| Crystal | Space group | System | Theory | Result |
|---|---|---|---|---|
| Al4 Ga1 N2 P3 | I-4m2 | under biaxial strain of -3.6% in the (001) plane | PET-OMat-S (machine-learned potential) | E_strain 20.48 meV/atom; mean in-plane normal stress in the tension-positive convention -6.069 GPa |
| indium gallium aluminum oxide (InGa2AlO6) | R-3 | under biaxial strain of +0.75% in the (0001) plane | MACE-MPA-0 (machine-learned potential) | E_strain 1.699 meV/atom; mean in-plane normal stress in the tension-positive convention 3.318 GPa |
| BaZrO3 | I4/mcm | +1.5% shear strain between [110] and [001] | PBEsol | E_strain 0.804 meV/atom; shear stress σs 1.227 GPa |
| Hg2InAlI4 | P1 | +2.25% biaxial strain in the (001) plane, other dimensions held | PBEsol | E_strain 2.846 meV/atom; mean in-plane normal stress in the tension-positive convention 0.506 GPa |
| Sn7Se5Te2 | R-3m | +4.5% shear strain between [11-20] and [0001] | PBEsol | E_strain 8.762 meV/atom; shear stress σs 2.256 GPa |
| molybdenum nitride (MoN2) | P-6m2 | (0001)-plane biaxial strain: -3%, cell clamped out of plane | PBEsol | E_strain 42.69 meV/atom; mean in-plane normal stress in the tension-positive convention -25.66 GPa |
| tetragonal PbTiO3 | P4mm | +3% biaxial strain in the (110) plane | PBEsol | E_strain 12.45 meV/atom; mean in-plane normal stress in the tension-positive convention 5.095 GPa |
| alpha-cristobalite SiO2 | P41212 | (110)-plane biaxial strain: +2%, cell clamped out of plane | BEEF-vdW | E_strain 1.070 meV/atom; mean in-plane normal stress in the tension-positive convention 0.997 GPa |
| ordered Ge0.25Si0.75 | P-4m2 | +3% [100]/[001] shear strain | PET-OMat-S (machine-learned potential) | E_strain 4.261 meV/atom; shear stress σs 2.107 GPa |
| Zn5STe4 | R3m | +2.25% shear strain between [11-20] and [0001] | PET-MAD-S 1.6 (machine-learned potential) | E_strain 0.983 meV/atom; shear stress σs 0.523 GPa |
| cadmium telluride (CdTe) | - | +3.38% [001]/[110] shear strain | r2SCAN | E_strain 2.496 meV/atom; shear stress σs 0.671 GPa |
| SiC | P3m1 | +3% biaxial strain in the (11-20) plane | BEEF-vdW | E_strain 30.14 meV/atom; mean in-plane normal stress in the tension-positive convention 14.74 GPa |